- Ti2WPd (P4/mmm): N12 density of states N(E) averaged over approximately E_F ± 0.2 eV 0.726 states/eV per atom, average electron speed at the Fermi level 3.389 10⁵ m/s, ħω_p (directional average) 4.373 eV, intraband plasma frequency ω_p (E ∥ ab) 4.731 eV, unscreened plasma frequency along c 3.550 eV, directionally averaged resistivity–mean free path product 11.31 10⁻¹⁶ Ω m²
- Ti2VB2 (P4/mbm): HSE06 density of states N(E) averaged over approximately E_F ± 0.2 eV 0.628 states/eV per atom
- HfCo3Zn2 (P4/mmm): optB88-vdW density of states N(E) averaged over approximately E_F ± 0.2 eV 0.590 states/eV per atom, maximum spin magnetic moment on a single atom 0.022 Bohr magnetons
- MnCo3Ga4 (P4/mmm): PBEsol+SOC density of states N(E) averaged over approximately E_F ± 0.2 eV 0.540 states/eV per atom, maximum spin magnetic moment on a single atom 2.634 Bohr magnetons, max. abs. orbital moment on a single atom 0.025 Bohr magnetons
- CaGaN (P4/nmm): r2SCAN density of states N(E) averaged over approximately E_F ± 0.2 eV 0.139 states/eV per atom, ħω_p (directional average) 4.211 eV, intraband plasma frequency ω_p (E ∥ ab) 4.979 eV, unscreened plasma frequency along c 1.903 eV, directionally averaged resistivity–mean free path product 25.39 10⁻¹⁶ Ω m², basal-plane resistivity scaling figure of merit (ρ_0λ) 18.47 10⁻¹⁶ Ω m²
- Cu2AuSn2 (P3m1), at 3 GPa: HSE06 density of states N(E) averaged over approximately E_F ± 0.2 eV 0.307 states/eV per atom
- ZrPtPdIn (F-43m): rMS-RPBEl density of states N(E) averaged over approximately E_F ± 0.2 eV 0.597 states/eV per atom, average electron speed at the Fermi level 4.733 10⁵ m/s
- Nb2W (I4/mmm): HSE12s density of states N(E) averaged over approximately E_F ± 0.2 eV 0.880 states/eV per atom, average electron speed at the Fermi level 5.888 10⁵ m/s
- MgIrZn (Imma): HSE06 density of states N(E) averaged over approximately E_F ± 0.2 eV 0.373 states/eV per atom
- TaPt (P4/nmm): WC density of states N(E) averaged over approximately E_F ± 0.2 eV 0.473 states/eV per atom, average electron speed at the Fermi level 5.536 10⁵ m/s
- PtAg (P-3m1), constrained to the AuAg lattice: HSE06 density of states N(E) averaged over approximately E_F ± 0.2 eV 0.486 states/eV per atom, average electron speed at the Fermi level 7.269 10⁵ m/s
- Ga2Al2BSb5 (R3m): PBEsol density of states N(E) averaged over approximately E_F ± 0.2 eV 0.035 states/eV per atom, polycrystalline shear modulus in the Voigt-Reuss-Hill approximation 32.17 GPa, VRH-averaged elastic modulus E 81.42 GPa, elastic constant C11 101.3 GPa, elastic constant C12 35.83 GPa, elastic constant C13 31.11 GPa
- SbTe5 (P2/m), (001) in-plane biaxial strain of +1%: PBEsol density of states N(E) averaged over approximately E_F ± 0.2 eV 0.513 states/eV per atom, energy relative to the unstrained structure 0.659 meV atom⁻¹, mean in-plane stress (negative in compression) 0.321 GPa
- HfCuAg (I4mm), constrained to the HfAuAg lattice: LAK density of states N(E) averaged over approximately E_F ± 0.2 eV 0.582 states/eV per atom, average electron speed at the Fermi level 2.541 10⁵ m/s
- Zr2SiSb3 (P-4m2): MS2 density of states N(E) averaged over approximately E_F ± 0.2 eV 0.301 states/eV per atom
- Ti2Al3 (P4/m): AM05 density of states N(E) averaged over approximately E_F ± 0.2 eV 0.616 states/eV per atom